ScNi4As2 in P42/mnm, Y substituting for Sc, 1 in 4 | LDA | N(E) within ~0.4 eV of E<sub>F</sub>: 0.738 states/eV per atom
cubic NbRu<sub>2</sub>Al in Fm-3m, Ga-on-Ru substitution, 1 in 16 | PBEsol | N(E) within ~0.4 eV of E<sub>F</sub>: 0.341 states/eV per atom
cubic V<sub>6</sub>IrGe in Pm-3 | LDA | N(E) within ~0.4 eV of E<sub>F</sub>: 1.071 states/eV per atom
trigonal CaCu<sub>6</sub>Sb<sub>4</sub> in P3, neutral missing Sb atom (9-fold site), 33-atom cell | LDA | N(E) within ~0.4 eV of E<sub>F</sub>: 0.369 states/eV per atom
hexagonal YRu<sub>6</sub>As<sub>4</sub> in P-6m2, neutral missing Ru atom (12-fold site), 33-atom cell | r2SCAN+D3(BJ) | N(E) within ~0.4 eV of E<sub>F</sub>: 0.548 states/eV per atom
tetragonal Pt<sub>2</sub>CuGa in P4/mmm | WC | N(E) within ~0.4 eV of E<sub>F</sub>: 0.240 states/eV per atom
cubic IrCuAl<sub>2</sub> in Fm-3m, neutral Ir on the Cu site, 32-atom cell | vdW-DF-cx | N(E) within ~0.4 eV of E<sub>F</sub>: 0.321 states/eV per atom
Y3SeS2 in P-3m1, Sc substituting for Y (next to 6 S), 1 in 12 | LDA | N(E) within ~0.4 eV of E<sub>F</sub>: 0.460 states/eV per atom
trigonal GaAl<sub>3</sub>N<sub>2</sub>As<sub>2</sub> in P3m1, Te-on-As substitution (next to 4 Al), 1 in 8 | PBEsol | N(E) within ~0.4 eV of E<sub>F</sub>: 0.131 states/eV per atom
tetragonal ScPt<sub>5</sub>P in P4/mmm, neutral Sc on the Pt site (11-fold site), 28-atom cell | rev-vdW-DF2 | N(E) within ~0.4 eV of E<sub>F</sub>: 0.318 states/eV per atom
tetragonal Yb<sub>2</sub>CdS<sub>4</sub> in I4<sub>1</sub>/amd, neutral Cd on the S site, 28-atom cell | r2SCAN+D4 (remark: doubtful: a label or description may not fit the structure that was computed) | N(E) within ~0.4 eV of E<sub>F</sub>: 3.774 states/eV per atom
orthorhombic Ba<sub>2</sub>InGa<sub>3</sub> in Fmmm, neutral In on the Ga site (site 1 of 2), 24-atom cell | optB88-vdW | N(E) within ~0.4 eV of E<sub>F</sub>: 0.634 states/eV per atom
orthorhombic Sn<sub>3</sub>Ge<sub>2</sub> in F222 | r2SCAN | N(E) within ~0.4 eV of E<sub>F</sub>: 0.063 states/eV per atom
trigonal Au<sub>4</sub>Ga<sub>3</sub>Sn<sub>3</sub> in P3m1, neutral missing Au atom (site 4 of 4), 40-atom cell | HSE06 | N(E) within ~0.4 eV of E<sub>F</sub>: 0.303 states/eV per atom
tetragonal TiPt<sub>2</sub>Al in P4/mmm, neutral missing Ti atom, 32-atom cell | LDA | N(E) within ~0.4 eV of E<sub>F</sub>: 0.709 states/eV per atom
tetragonal PtCu<sub>6</sub>Zn in P4/mmm, neutral missing Cu atom (site 2 of 2), 32-atom cell | r2SCAN | N(E) within ~0.4 eV of E<sub>F</sub>: 0.286 states/eV per atom